crystal; space group; case; method; calculated band gap [eV]
Sn2ReWS8; -; free-standing 2D crystal; PBE; 0.00
In2SeS; R3m; sheet, 2 layers; HSE06@PBE; 1.80
In3Al3P3Sb2As; P31m, trigonal; (10-10) face, 12.6 Å thick film; LDA; 0.62
ordered In0.5Al0.5P0.5As0.5; Pm, monoclinic; (010) face, 6.1 Å thick film; PBEsol; 0.39